Simulation summary

Formula, Case, Method, Remark, Result
"ZrN(100) from a bare start, with 2.4 N per nm² substituted, each by 3 F", "reaction N(surface) + 3 HF(g) → 3 F(surface) + NH3(g), 0.84 nm^2 surface supercell", RPBE//r2SCAN+rVV10, not checked against measurements, mean reaction energy (from zero up to this coverage) -3.74 eV; mean reaction energy (from 1.2 per nm² up to this coverage) -3.73 eV
"germanium (100)-(2×1) whose dimers each hold one OH and one hydrogen, all OH on the same side of the row, after 2.3 OH per nm² are replaced by chlorine", "reaction OH(surface) + HCl(g) → Cl(surface) + H2O(g), 1.28 nm^2 surface supercell", HSE06//r2SCAN+rVV10, r2SCAN+rVV10 missed its lab check on metals, mean reaction energy (from zero up to this coverage) -0.61 eV; mean reaction energy (from 1.6 per nm² up to this coverage) -0.59 eV
"Br adsorbed on clean Ru(10-10), coverage 13.1 nm⁻²", "reaction 1/2 Br2(g) → Br(surface), 0.92 nm^2 surface supercell", r2SCAN+rVV10, "this method missed its lab check; a rebuilt layer, which a real surface needn't reach; r2SCAN+rVV10's magnetism here may be an artefact", mean reaction energy (from zero up to this coverage) -1.66 eV; mean reaction energy (from 8.7 per nm² up to this coverage) -0.19 eV
"4H-SiC(000-1), with one H on each top C atom, after adsorbing 12.2 O per nm²", "reaction O(g) → O(surface), 0.98 nm² cell", r2SCAN+rVV10, "this method missed its lab check on metals; a rebuilt layer, which a real surface needn't reach; on the hexagonally stacked one of this polytype's two terraces", mean reaction energy (from zero up to this coverage) -6.08 eV